Simulation summary

| compound | space group | case | theory | electron affinity (EA) [eV] | expt. |
|---|---|---|---|---|---|
| ZnCoPdO₄ | Imma | (110)-oriented surface, Zn termination above CoPdO₄, from the bulk band edges | r2SCAN | 4.60 | - |
| antifluorite potassium hexachloroplatinate | Fm3̄m | (331)-oriented surface, 2 Cl (out of KCl₃) termination above KCl (out of KCl₃) and Pt, from the bulk band edges | HSE06 | 5.04 | - |
| YScN₂ | R3̄m | (213̄4)-oriented surface, YScN₂ termination above YScN₂, from the bulk band edges | HSE06 | 2.76 | - |
| C₄H₁₄Br₄N₂Pb | P1̄ | (001)-oriented surface, 2 H termination above 2 H and N, from the bulk band edges | r²SCAN+rVV10 | 2.42 | - |
| C₃H₉AsN₆O₄ | P1̄ | (010)-oriented surface, H termination above N, from the bulk band edges | HSE06 | 1.03 | - |
| C10H20CaN2O8S2 | P-1 | (011) surface, ending in O over 2 H, from the bulk band edges | HSE06 | 0.97 | - |
| C₈H₁₂Li₂N₂O₁₃ | P2₁/m | (101̄)-oriented surface, O termination above 2 H, from the bulk band edges | HSE06 | 3.97 | - |
| MgZnO₂ | P3m1 | (101̄0)-oriented surface, MgO termination above ZnO, from the bulk band edges | HSE06 | 2.54 | - |
| BaTiRuO₆ | P312 | (0001)-oriented surface, half a layer of Ba termination above 3 O, from the bulk band edges | r2SCAN | 3.31 | - |
| Cd₄TeSeS₂ | I4̄2m | (102)-oriented surface, Cd termination above Cd₂TeSeS₂, from the bulk band edges | r²SCAN+rVV10 | 4.82 | - |
| alpha-PbO2-type tin dioxide | Pbcn | (023)-oriented surface, Sn₀.₂₅O₀.₅ (out of SnO₂) termination above Sn₀.₇₅O₁.₅ (out of SnO₂) and SnO₂, from the bulk band edges | r2SCAN | 5.53 | SnO2 (phase not stated): electron affinity 4.3 eV (conduction band minimum relative to vacuum) |
| Mg2Zn3SeS4 | I-4m2 | (001) surface, ending in half a plane of Zn over S, Zn, S and Mg, from the bulk band edges | HSE06 | 3.08 | - |